Calculated properties

MACE-MPA-0 (machine-learned potential) predicts that CsRbMg2Bi2 [P4mm] has a highest zone-centre vibration of the computed cell of 226.2 cm⁻¹ and an energy of mixing from CsMgBi and RbMgBi in the P4/nmm structure of 1.776 meV/atom.
HSE06 hybrid DFT gives the strontium indium tin hydride SrInSnH [P3m1, no. 156] a highest zone-centre vibration of the computed cell of 1140 cm⁻¹.
PET-OMat-S (machine-learned potential) gives BaMnSO [P21/m, no. 11] (on the lattice of BaCoSO) a highest zone-centre vibration of the computed cell of 599.9 cm⁻¹.
DFT (PBEsol) gives zinc-blende GeC [F-43m] a highest zone-centre vibration of the computed cell of 746.8 cm⁻¹.